With r2SCAN meta-GGA, we obtain for SrCe6O12 (R-3) a bulk modulus of 139 GPa.